DFT results

Al4BGe2S4Si in P3m1, #156, spin-orbit: if heavy / linear response in r2SCAN / electron-phonon coupling λ: 0.24
Be2C3Ti2 in R-3m, #166 / r2SCAN / phonon-limited resistivity at 300 K along the best direction in r2SCAN: 12.00 μΩ cm / ratio of the highest to the lowest resistivity by direction in r2SCAN: 1.23 / phonon-limited resistivity at 77 K by Ziman's formula in r2SCAN: 0.43 μΩ cm / rise of the phonon-limited resistivity with temperature at 300 K: 0.556 % per K / Drude lifetime of the electrons at 300 K in r2SCAN: 25.4 fs / plasma energy in r2SCAN: 3.88 eV